First-principles data

Q: What does PET-MAD-S 1.6 (machine-learned potential) give for MgCd4ZnS6 [P3m1]?
A: The lowest zone-center optical phonon frequency (negative if imaginary) is 26.89 1/cm.

Task: estimate the PBE result for KNaVNbO6 [Pmmm] (on the lattice of KNaTaNbO6).
Answer: lowest zone-center optical phonon frequency (negative if imaginary) -602.8 1/cm